Computed values

[DFT (r2SCAN)] F-modified Si(100) (3.4 F atoms/nm² added to the clean p(2×2) buckled-dimer surface), recoil ejection of SiF from the surface, SiF group with 3 Si–Si bonds to the solid and its Si at 1.52 Å below the outermost atom, launched as a whole along the outward normal, 1.18 nm² surface cell, T = 0 K (remark: Bader's method divides the host's own bonds unreliably): q_Bader of the kicked Si (before the kick) = 0.78 e, mean partial charge from Bader analysis on the silicon attached to it before momentum transfer = 0.29 e